Calculated properties

crystal  space group  system  functional  remark  result  expt.
Pb4Ga2NbVO12  I4/mmm  -  DFT (PBEsol)  doubtful: the gap is so narrow that the bands may be inverted  harmonic mean of the directional hole effective masses 0.418 m0  -
orthorhombic TiMgB4  Immm, no. 71  -  DFT (PBE)  -  atomic volume 9.0 Å3/atom  -
hexagonal WHfN2  P-6m2, no. 187  -  r2SCAN meta-GGA  -  N(E) within ~0.2 eV of EF 0.130 states/eV per atom  -
(10-10)-oriented rhombohedral Zn2CuIrLu4 surface  R-3m, no. 166  4.1 Å thick film  r2SCAN meta-GGA  -  surface energy 1.42 J m-2  -
niobium disulphide  -  neutral niobium-site vacancy in a sheet, Nb-rich case, periodic cell with 36 atoms  PET-OMat-S (machine-learned potential)  -  energy of formation 5.49 eV  -
(11-20)-oriented rhombohedral Sn2LiAs2 surface  R-3m, no. 166  8.0 Å thick film  PW91  -  work function Φ 4.07 eV  -
rock-salt tin(II) telluride  Fm-3m, no. 225  -  DFT (PBEsol)  doubtful  polycrystalline P-wave velocity 3.698 km/s; aggregate shear-wave velocity VS 2.193 km/s; θD from the mean sound velocity 230.3 K  longitudinal speed of sound 3005 m/s, or 3.005 km/s, transverse speed of sound 1750 m/s (ultrasonic pulse echo), Debye temperature 132 K (cubic)
SnPb3  Cm  -  DFT (PBE)  -  a-axis length 8.524 Å; b lattice parameter 4.908 Å; unit-cell edge length c 8.553 Å; density ρ 7.283 g cm⁻³; nearest-neighbor distance averaged over all atoms 2.992 Å; average nearest-neighbor distance around Pb (CN = 4) 3.024 Å  -
(100)-oriented monoclinic GeSi3 surface  P2/m, no. 10  12.8 Å film with H-terminated surfaces  GLLB-SC  -  calculated Eg 1.40 eV  -
Ge2SbGaTe5  P3m1  neutral Te-on-Ga antisite, 36-atom cell  DFT-LDA  -  N(E) within ~0.4 eV of EF 0.302 states/eV per atom  -
triclinic Al4In2NP5  P1, no. 1  neutral antisite phosphorus on the aluminum sublattice (site 3 of 4), periodic cell with 24 atoms  DFT-LDA  -  net spin magnetisation per cell 0.002 μB; highest spin magnetic moment among all atomic sites 0.000 μB  -
tetragonal AlIn5P6  P-4m2, no. 115  neutral indium-site vacancy (site 3 of 3), periodic cell with 24 atoms  HSE06 hybrid DFT  doubtful  net spin magnetisation per cell 0.250 μB; highest spin magnetic moment among all atomic sites 0.029 μB  -
cubic NbCs2SbO6  Fm-3m, no. 225  -  DFT-LDA  doubtful: the cell and its end members may not have kept one structure  ΔH_mix relative to CsSbO3 (Pm-3m) and CsNbO3 (Pm-3m) -45.92 meV atom⁻¹  -
RhSn  P213  (001) surface, 10.2 Å film  r2SCAN meta-GGA  -  work function Φ 4.42 eV  -
rhombohedral TeSO6  R-3, no. 148  neutral tellurium-site vacancy, periodic cell with 32 atoms  DFT-LDA  -  net spin magnetisation per cell 6 μB; highest spin magnetic moment among all atomic sites 0.389 μB  -
(110)-oriented cubic PbAuY surface  F-43m, no. 216  11.9 Å thick film  DFT (PBEsol)  -  N(E) within ~0.2 eV of EF 0.457 states/eV per atom  -
orthorhombic NiCo3Si8  Pmmm, no. 47  neutral cobalt-site vacancy (site 1 of 2), periodic cell with 24 atoms  DFT (PBEsol)  -  N(E) within ~0.4 eV of EF 0.252 states/eV per atom  -
SrCuSb  P63/mmc  neutral Sr vacancy, 24-atom cell, from the pure elements  DFT (PBEsol)  -  energy of formation 3.46 eV  -
TaNbC2  P-6m2  -  PET-OMAD-S (machine-learned potential)  -  lowest optical phonon frequency at Γ (imaginary shown as negative) 146.5 cm^-1  -
(100)-oriented monoclinic TiHfGeSi3 surface  C2, no. 5  4.3 Å thick film  r2SCAN+D3(BJ)-ATM  -  N(E) within ~0.2 eV of EF 0.470 states/eV per atom  -
(010)-oriented monoclinic NbTaAsP surface  Pc, no. 7  14.3 Å thick film  RPBE  -  CBM depth below vacuum 3.99 eV  -
(110)-oriented monoclinic AlBAs2 surface  C2/m, no. 12  7.0 Å thick film  DFT (PBE)  -  calculated Eg 0.00 eV  -
orthorhombic ZnAl7Th4  Cmm2, no. 35  closely spaced dopants  r2SCAN+SOC  -  N(E) within ~0.4 eV of EF 0.726 states/eV per atom  -
RuWO4  -  film with its surfaces parallel to the (010) planes, film thickness ca. 14 Å, Miller indices {110} referred to the underlying tetragonal lattice  r2SCAN+SOC  -  work function Φ 5.35 eV  -